Calculated properties

Calculations on orthorhombic ordered BiSeI0.5Br0.5 (space group Pmn21) with GGA-PBEsol yield a calculated energy band gap of 1.3 eV.

Calculations on a neutral Ru vacancy in ScRu (space group R-3m) (under +2% of biaxial strain in the (111) plane, 32-atom cell) with GGA-PBEsol yield a DOS within ~0.4 eV of EF of 0.851 states/eV per atom.